B3LYP-D4/C-PCM with no outer waters run on aqueous species Bi(NH₃)₅(H₂O)₂³⁺, distorted pentagonal bipyramidal, singlet finished: shortest bond length from Bi to ammonia = 2.399 Å, longest bond length from Bi to ammonia = 2.546 Å, shortest Bi–Ow bond distance = 2.813 angstrom, maximum Bi–O distance to coordinated water = 2.868 angstrom